{"formula": "KZnP", "sg": "P63/mmc", "case": "(11-20) surface, 6.1 Å film", "xc": "hybrid DFT (HSE06)", "electron affinity χ [eV]": 2.55}
{"formula": "orthorhombic In2PAs (100)", "sg": "Pca2_1", "case": "7.3 Å film", "xc": "DFT (r2SCAN)", "electron affinity χ [eV]": 3.86}
{"formula": "ZrBrCl", "case": "freestanding sheet", "xc": "DFT (PBEsol)", "electron affinity χ [eV]": 3.92}
{"formula": "monoclinic BiBO3 (bismuth orthoborate)", "sg": "P2_1/c", "case": "(001) slab, 7.9 Å film", "xc": "r2SCAN+D3(BJ)", "electron affinity χ [eV]": 2.21}